Calculated properties

Al$_3$MnZr$_3$Si$_2$ [No. 189], (10$\bar{1}$0) slab, thickness t = 22.7 Å | r2SCAN+rVV10 | density of electronic states g(E) within roughly 0.2 eV on either side of the Fermi level 0.430 states/eV per atom
B2 uranium arsenide, (110) slab, thickness t = 14.6 Å | HSEsol (remark: doubtful: the result may have an error that comes from the set-up or the analysis) | largest local magnetic moment (spin contribution) 2.486 μB
Mo$_4$BSi [No. 124] | r²SCAN | E$_f$ -0.3 eV per atom
hexagonal delafossite CuYO$_2$, $\mathrm{Ni_{Cu}}$, substitution level 1/8 | r2SCAN0 | calculated E$_{LUMO}$ − E$_{HOMO}$ 3.260 eV | net magnetic moment of the simulation cell (spin only) 1 μB | largest local magnetic moment (spin contribution) 0.989 μB
Mg2Ga2S5 [C2/m] | MACE-MPA-0+D3(BJ) (machine-learned potential) | cell volume per atom 20 Å³ per atom
TaS5 [P21/m], sheet, 1 layer | mBEEF (remark: doubtful) | electron work function 5.2 eV
ZrIn2Ga [I4/mmm] | HSEsol | density of electronic states g(E) within roughly 0.4 eV on either side of the Fermi level 0.253 states/eV per atom
BiCdO$_3$ [No. 146] | r²SCAN | E$_f$ -1.2 eV per atom
Ni$_3$PtCr [No. 12], (010) slab, thickness t = 5.4 Å | GGA-PBEsol | specific surface energy 2.8 J/m^2
Pd$_4$Ni$_2$Ge$_3$ [No. 38] | GGA-PBEsol | E$_f$ -0.4 eV per atom
akimotoite (magnesium metasilicate) [No. 148], $\mathrm{Ga_{Si}}$, substitution level 1/8 | WC | net magnetic moment of the simulation cell (spin only) 0.999 μB | largest local magnetic moment (spin contribution) 0.108 μB
PdTa$_2$S$_6$ [No. 12], $\mathrm{Zr_{Ta}}$, substitution level 1/6 | HSE06+D3(BJ) | density of electronic states g(E) within roughly 0.4 eV on either side of the Fermi level 0.137 states/eV per atom